Task: estimate the PET-OMat-S (machine-learned potential) result for the Fe-Co compound FeCo7 (space group Cmmm).
Answer: B_0 178 GPa

Q: What does DFT-r2SCAN give for MgZn3Te4 (space group P-43m)?
A: The B_0 is 46 GPa.

Task: estimate the DFT-r2SCAN result for MgSc2Co (space group P4/mmm).
Answer: B_0 65 GPa

Task: estimate the MACE-MPA-0 (machine-learned potential) result for the Co-Al-Ga compound Co2AlGa2 (space group P-3m1).
Answer: B_0 122 GPa